Simulation summary

Within PBEsol on rescaled r²SCAN geometries, the N_i-O_i defect pair in Al [Fm3̄m, cubic] (108-site cell, d(N–O) = 2.75 Å, 1 host neighbor in common, CN(N–Al) = 4, CN(O–Al) = 4) (remark: not checked against measurements; takes r2SCAN's k-mesh correction, which is too large for this functional; the interaction reaches far, so further shells and periodic images may matter) is found to have a binding energy (positive if they attract) of 0.321 eV.

Within rev-vdW-DF2 on r²SCAN+rVV10 geometries, W single atom on free-standing 1H-phase MoS₂ monolayer with one Re dopant occupying one Mo site (remark: the same calculation in r2SCAN+rVV10 missed its lab check; a lower state that displaces an atom of the sheet isn't counted) is found to have a binding energy (at its deepest site, against the free atom, positive if bound) of 5.09 eV and an energy relative to an adatom on the pristine sheet (at its deepest site) of -2.96 eV.

single sodium adatom on suspended monolayer HfS₂ (1T polytype) without defects was studied in HSE06+rVV10 on r²SCAN+rVV10 geometries (remark: the same calculation in r2SCAN+rVV10 missed its lab check), where its binding energy (at its deepest site, against the free atom, positive if bound) equals 2.26 eV.

Within r²SCAN+rVV10, one Pd atom on free-standing pristine monolayer WSe₂ in the 1H phase, under 6% biaxial tension (remark: this method missed its lab check) is found to have a binding energy (at its deepest site, against the free atom, positive if bound) of 2.67 eV, an energy relative to the free atom (at the transition state for passing through) of -1.21 eV, an energy relative to bulk Pd (at its deepest site) of 1.77 eV and an energy relative to bulk Pd (at the transition state for passing through) of 3.23 eV.